First-principles data

Q: What does Boltzmann equation in r2SCAN give for AgScTe<sub>2</sub> (space group P-42<sub>1</sub>m)?
A: The proportion of κ<sub>L</sub> due to wave-like phonon tunnelling at 300 K (Boltzmann equation, r2SCAN) is 13.21 %, the lattice thermal conductivity anisotropy ratio κ<sub>max</sub>/κ<sub>min</sub> at 300 K (BTE, r2SCAN) is 1.08, the smallest principal value of the lattice thermal conductivity tensor at 300 K from the Boltzmann transport equation with r²SCAN is 1.02 W/(m K), the mean fractional phonon linewidth at T = 300 K from r²SCAN Boltzmann transport calculations is 4.48 % and the direction-averaged lattice contribution to the thermal conductivity at 300 K from Boltzmann transport theory at the r2SCAN level is 1.08 W/(m K).

Q: What does Boltzmann equation in r2SCAN give for Sr<sub>3</sub>WO<sub>6</sub> (space group P2<sub>1</sub>/c)?
A: The proportion of κ<sub>L</sub> due to wave-like phonon tunnelling at 300 K (Boltzmann equation, r2SCAN) is 27.29 %, the lattice thermal conductivity anisotropy ratio κ<sub>max</sub>/κ<sub>min</sub> at 300 K (BTE, r2SCAN) is 1.15, the smallest principal value of the lattice thermal conductivity tensor at 300 K from the Boltzmann transport equation with r²SCAN is 1.64 W/(m K), the mean fractional phonon linewidth at T = 300 K from r²SCAN Boltzmann transport calculations is 5.04 % and the Tr(κ<sub>L</sub>)/3 (r2SCAN, T = 300 K) is 1.7 W/(m K).